DFT results

Q: What does r2SCAN give for the (110) surface of tetragonal Pd4Cu5 (I4/mmm, No. 139) (d_slab = 11.3 Å)?
A: The DOS within ~0.2 eV of EF is 0.533 states/eV per atom.

Q: What does PBEsol give for the (100) surface of tetragonal BaPt2Zn4 (P42/mnm, No. 136) (d_slab = 3.9 Å)?
A: The DOS within ~0.2 eV of EF is 0.253 states/eV per atom.

Task: estimate the r2SCAN+SOC result for the (110) surface of tetragonal NbW4Mo5 (P4/mmm, No. 123) (d_slab = 8.9 Å).
Answer: DOS within ~0.2 eV of EF 0.695 states/eV per atom

Task: estimate the HISS+SOC result for the (11-20) surface of hexagonal Ta4ZnGaC2 (P-6m2, No. 187) (d_slab = 7.7 Å).
Answer: DOS within ~0.2 eV of EF 0.331 states/eV per atom

Task: estimate the HSE06 result for the (100) surface of tetragonal Ni4Cu3Al (I4/mmm, No. 139) (d_slab = 5.4 Å).
Answer: DOS within ~0.2 eV of EF 0.389 states/eV per atom

Task: estimate the LDA result for rhombohedral Au2Sn3 (R-3c, No. 167).
Answer: DOS within ~0.2 eV of EF 0.447 states/eV per atom

Task: estimate the HSE06 result for the (010) surface of orthorhombic CaPtSi (Pnma, No. 62) (d_slab = 8.7 Å).
Answer: DOS within ~0.2 eV of EF 0.333 states/eV per atom

Q: What does PBEsol give for the (100) surface of orthorhombic Zr3CoGe2 (Pnma, No. 62) (d_slab = 10.6 Å)?
A: The DOS within ~0.2 eV of EF is 0.727 states/eV per atom.

Q: What does r2SCAN give for a (001) thin film of MgZr (slab thickness ca. 10 Å, Miller indices {100} in the underlying cubic lattice, Ag substitution at the outermost Mg positions) (remark: doubtful)?
A: The DOS within ~0.2 eV of EF is 0.451 states/eV per atom.

Q: What does HSEsol give for a (100) film of Cu8Al (about 8 Å thick ({110} on the underlying cubic axes), with Ni for the outermost Cu) (remark: doubtful)?
A: The DOS within ~0.2 eV of EF is 0.336 states/eV per atom.

Task: estimate the HSE06 result for IrPd2Sn4 (R-3m).
Answer: DOS within ~0.2 eV of EF 0.283 states/eV per atom

Q: What does r2SCAN give for SrNi5P2 (Immm)?
A: The DOS within ~0.2 eV of EF is 0.678 states/eV per atom.

Task: estimate the PBEsol result for the (100) surface of tetragonal MnAg3S4 (I-42m, No. 121) (d_slab = 8.4 Å).
Answer: DOS within ~0.2 eV of EF 0.296 states/eV per atom, spin polarization ratio near the Fermi energy 94.40 % and maximum site-projected spin moment 2.648 μ_B

Task: estimate the r2SCAN result for a (100) thin film of Ag2Sn (approximately 7 Å thick, with Bi on the outermost Sn sites) (remark: doubtful).
Answer: DOS within ~0.2 eV of EF 0.249 states/eV per atom

Q: What does HSE06 give for a (100) thin film of Rh3Sn4 (approximately 12 Å thick, with Ni on the outermost Rh sites)?
A: The DOS within ~0.2 eV of EF is 0.402 states/eV per atom.

Q: What does SG4 give for the (100) surface of orthorhombic SrLa5Au6 (Cmmm, No. 65) (d_slab = 7.9 Å)?
A: The DOS within ~0.2 eV of EF is 0.843 states/eV per atom.

Task: estimate the optB88-vdW result for the (11-20) surface of hexagonal TaMo2C (P63/mmc, No. 194) (d_slab = 6.0 Å) (remark: doubtful: the cells may differ in a second way, such as a distortion that only some of them made, so their differences needn't come from the stated change).
Answer: DOS within ~0.2 eV of EF 0.746 states/eV per atom

Q: What does PBEsol give for the (001) surface of monoclinic Ta5Mo2 (C2/m, No. 12) (d_slab = 14.3 Å)?
A: The DOS within ~0.2 eV of EF is 0.853 states/eV per atom.

Task: estimate the r2SCAN result for the (110) surface of monoclinic Nb2RuTe4 (C2/m, No. 12) (d_slab = 10.6 Å).
Answer: DOS within ~0.2 eV of EF 0.289 states/eV per atom

Task: estimate the HSE12s result for InGaBi2 (C2/m).
Answer: DOS within ~0.2 eV of EF 0.387 states/eV per atom

Q: What does r2SCAN give for the (10-10) surface of trigonal SrMgPt2Si2 (P-3m1, No. 164) (d_slab = 11.0 Å) (remark: doubtful)?
A: The DOS within ~0.2 eV of EF is 0.465 states/eV per atom.

Q: What does WC give for the (100) surface of tetragonal RbK2PtO4 (I-4m2, No. 119) (d_slab = 9.5 Å)?
A: The DOS within ~0.2 eV of EF is 1.548 states/eV per atom.

Q: What does r2SCAN give for the (110) surface of monoclinic Pt2Ni3B2 (C2/m, No. 12) (d_slab = 8.4 Å)?
A: The DOS within ~0.2 eV of EF is 0.578 states/eV per atom.

Task: estimate the PBEsol result for the (11-20) surface of Zr4ZnGaC2 (P-6m2) (6.6 Å film).
Answer: DOS within ~0.2 eV of EF 0.714 states/eV per atom

Task: estimate the HSE06 result for tetragonal CaZn2GaSi (I-4m2, No. 119).
Answer: DOS within ~0.2 eV of EF 0.176 states/eV per atom

Task: estimate the r2SCAN result for a (0001) thin film of Ta2Nb5 (slab thickness ca. 13 Å, Miller indices {111} in the underlying cubic lattice, Mo substitution at the outermost Ta positions).
Answer: DOS within ~0.2 eV of EF 1.186 states/eV per atom

Q: What does r2SCAN give for the (100) surface of tetragonal ZrMo4 (I4/m, No. 87) (d_slab = 14.3 Å)?
A: The DOS within ~0.2 eV of EF is 0.759 states/eV per atom.

Q: What does r2SCAN+D3(BJ) give for the (110) surface of tetragonal Au2AgAl (P4/mmm, No. 123) (d_slab = 6.6 Å) (remark: doubtful)?
A: The DOS within ~0.2 eV of EF is 0.263 states/eV per atom.

Q: What does r2SCAN give for rhombohedral MgHfSn2 (R-3m, No. 166)?
A: The DOS within ~0.2 eV of EF is 0.361 states/eV per atom and the mean Fermi speed is 8.398 10⁵ m/s.

Task: estimate the HSE06 result for the (101) surface of tetragonal CaRhSb2 (P4/nmm, No. 129) (d_slab = 7.9 Å) (remark: doubtful).
Answer: DOS within ~0.2 eV of EF 0.184 states/eV per atom

Task: estimate the PBEsol result for Zr2PtSi2 (P4/mbm).
Answer: DOS within ~0.2 eV of EF 0.475 states/eV per atom, isotropic shear modulus μ (Hill approximation) 94.66 GPa, isotropic Young's modulus in the Voigt–Reuss–Hill (VRH) scheme 241.2 GPa, single-crystal elastic constant C11 295.4 GPa, single-crystal elastic constant C12 116.3 GPa and single-crystal elastic constant C13 136.9 GPa

Q: What does r2SCAN give for the (010) surface of orthorhombic Ba2SrAg (Pnma, No. 62) (d_slab = 11.1 Å)?
A: The DOS within ~0.2 eV of EF is 1.408 states/eV per atom.